trigonal Hf2N (P-3m1, No. 164)
functional: r²SCAN
density: 13.25 g/cm³
energy above competing phases: -2 meV/atom
cohesive energy: 7.20 eV/atom
states at Fermi level: 0.71 per eV per atom

monoclinic K4ZnOS2 (P21/c, No. 14), (010)-oriented surface
functional: r²SCAN
surface energy: 0.27 J/m²

orthorhombic NaLi2Al3(N3)3N3 (Pmn21, No. 31)
functional: r²SCAN+rVV10
density: 2.42 g/cm³
cohesive energy: 4.67 eV/atom

Co4Zn9 (I-43m)
functional: r²SCAN
magnetic moment: 0.49 μB per atom

cubic SiN2 (Pa-3, No. 205), carriers: holes, per-atom: 0.1
functional: r²SCAN
superconducting temperature with 0.1 holes per atom in r2SCAN: 0.2 K
superconducting temperature by anisotropic theory with 0.1 holes per atom in r2SCAN: 0.2 K
electron-phonon coupling λ with 0.1 holes per atom in r2SCAN: 0.28
logarithmic mean energy of the phonons that couple with 0.1 holes per atom in r2SCAN: 71.1 meV

rhombohedral Ba8PtTe5 (R-3m, No. 166)
functional: r²SCAN+rVV10
density: 4.98 g/cm³
energy above competing phases: 53 meV/atom
cohesive energy: 4.21 eV/atom
states at Fermi level: 0.41 per eV per atom

Sc2SbS (Pnma)
functional: r²SCAN
shear modulus: 52 GPa
Young's modulus: 130 GPa

monoclinic Lu2Zr4O11 (Cm, No. 8)
functional: HSE06
calculated least direct gap: 5.72 eV

YMgZn2 (Fm-3m)
functional: r²SCAN
volume: 19.5 Å³ per atom

cubic Ca6Sn2NH (Fm-3m, No. 225), temperature: 600, carriers: holes, doping: 19
functional: r²SCAN
longitudinal modulus, as AMSET was given it: 100 GPa

chalcopyrite CuGaTe2 (I-42d)
functional: r²SCAN's bands fitted to HSE06's (with spin-orbit coupling)
band gap of the bands used, in HSE06 with spin-orbit coupling: 1.18 eV

tetragonal Fe3Se (P4/nmm, No. 129)
functional: r²SCAN
density: 6.45 g/cm³
cohesive energy: 4.21 eV/atom
states at Fermi level: 0.548 per eV per atom

rhombohedral Tl2InSbSe4 (R-3m, No. 166)
functional: r²SCAN
density: 7.12 g/cm³
energy above competing phases: 23 meV/atom
cohesive energy: 2.92 eV/atom

Cs2Se2S (Pmn21), temperature: 300
functional: r²SCAN
lattice thermal conductivity in its best direction at 300 K by the Boltzmann equation in r2SCAN: 0.44 W/(m K)
mean lattice thermal conductivity with one isotope of each element at 300 K by the Boltzmann equation in r2SCAN: 0.41 W/(m K)
share of the heat-carrying phonons' scattering that is by four-phonon collisions at 300 K by the Boltzmann equation in r2SCAN: 11.0 %
free path beyond which half of the heat is carried at 300 K by the Boltzmann equation in r2SCAN: 13.7 nm
lattice thermal conductivity along a at 300 K by the Boltzmann equation in r2SCAN: 0.42 W/(m K)
lattice thermal conductivity along b at 300 K by the Boltzmann equation in r2SCAN: 0.44 W/(m K)

rhombohedral UTaC2 (R-3m, No. 166)
functional: r²SCAN
bulk modulus: 224 GPa

trigonal CsSb3O8 (P-3m1, No. 164)
functional: HSE06
calculated least direct gap: 3.69 eV
calculated band gap with spin-orbit coupling: 3.52 eV